A neutral interstitial hydrogen atom in Bi2Sr3 [R-3c, no. 167] (Bi-rich environment, 30 atoms per supercell) was studied in LDA (remark: doubtful: it includes the strain energy of another functional's geometry), where its defect formation enthalpy ΔH_f equals 0.53 eV.
Indium at the silver position in Ga2AgSe4 [P-42m, no. 111] (sublattice concentration 1/4) was studied in SevenNet-l3i5 (machine-learned potential), where its substitution energy E_sub equals -2.07 eV.
Within HSE06, AuMg3 [P31m, no. 157] is found to have a density of states within about 0.4 eV of the Fermi energy of 0.245 states/eV per atom.
Within HSE06, a neutral Cu vacancy in MgSc4PtCu2 [R-3m] (32-atom cell) is found to have a density of states within about 0.4 eV of the Fermi energy of 0.589 states/eV per atom.
Within PBEsol, SnCoFe2 [F-43m, no. 216] is found to have a density of states within about 0.4 eV of the Fermi energy of 0.736 states/eV per atom, a spin polarisation near the Fermi level of -23.22 % and a largest atomic spin magnetic moment of 2.727 μB.
LiNbO3-type ZnGeO3 [R3c, no. 161] was studied in SevenNet-l3i5+D3(BJ) (machine-learned potential), where its V/N equals 9.8 Å^3/atom.
Within PET-OMat-S+D3(BJ) (machine-learned potential), RbSrSb [P4/nmm] (remark: without LO-TO splitting) is found to have a top zone-centre optical mode of 140 cm⁻¹.
Within WC, the ZnPdY(10-10) surface [P-62m, no. 189] (film thickness 12.5 Å) (remark: doubtful: it includes the strain energy of another functional's geometry) is found to have an E_surf of 1.67 J m-2.
Within r2SCAN, the neutral titanium vacancy (4-fold site) in GaTi4C2 [Cmcm, no. 63] (supercell size: 42 atoms) is found to have an average outward relaxation of the first-neighbor shell around the defect of 0.139 Å and a largest displacement of a host atom of 0.140 Å.
the Ti2HfMg3N6(010) surface [C2/m, no. 12] (film thickness 4.6 Å) was studied in HSEsol, where its theoretical minimum direct band gap equals 1.218 eV.
ZrCo3Si2 [P6/mmm] was studied in HSEsol, where its density of states within about 0.4 eV of the Fermi energy equals 0.329 states/eV per atom.
RuSbAs [P21/c] was studied in PBEsol, where its formation energy per atom equals -0.32 eV/atom.
Within PET-OMat-S (machine-learned potential), the neutral lutetium vacancy in LuB2C [Pbam, no. 55] (32-atom simulation cell, with respect to the elemental phases) is found to have a defect formation enthalpy ΔH_f of 4.02 eV.
the NiCoBaP2(100) surface [I-4m2, no. 119] (film thickness 7.6 Å) was studied in PBEsol, where its work function equals 3.71 eV.
Al3Ni3Co2 [Amm2, no. 38] was studied in PBEsol (remark: doubtful: the cell and its end members may not have kept one structure), where its mixing energy relative to Co5Al3 and Ni5Al3 in the Cmmm structure equals 26.07 meV atom⁻¹.
The neutral boron vacancy in Co5Ti3B2 [P4/mbm, no. 127] (supercell size: 40 atoms) was studied in r2SCAN, where its average outward relaxation of the first-neighbor shell around the defect equals 0.032 Å and its largest displacement of a host atom equals 0.117 Å.